DFT-HSE06 predicts that a (110) thin film of AuCuPd4 (approximately 12 Å thick, with Cd on the outermost Au sites) has a workfunction of 4.84 eV.
DFT-PBEsol gives LuO8Sb2Y in No. 5 a mean atomic volume of 12.1 Å^3/atom.
DFT-PBEsol gives a La2Pd6Sn(10-11) slab in No. 164 (film thickness 15.4 Å) a workfunction of 2.91 eV.
HSE06+D3(BJ) gives tungsten disulphide in No. 31 a formation energy from the elements of -0.80 eV atom⁻¹. Experimentally, WS2 (hexagonal, P63/mmc) has a formation enthalpy of -259.4 kJ/mol (298 K).